{"compound": "α-quartz SiO2", "space_group": "P3221", "method": "TPSS", "remark": "doubtful: it includes the strain energy of another functional's geometry", "relative total energy (C2/c phase taken as zero) [meV/atom]": 12.08}